O2 as a molecular interstitial in an amorphous oxide with cation composition In:Ga = 1:2, average over sites adjacent to voids | HISS (remark: a learned potential made the glass; not checked against measurements; it may sooner change its charge at most sites; a lower hop is often missed; one hop doesn't show how mobile it is; the sites that gave a value needn't be typical) | lowest single-hop migration barrier of O2 in charge state 0 1.66 eV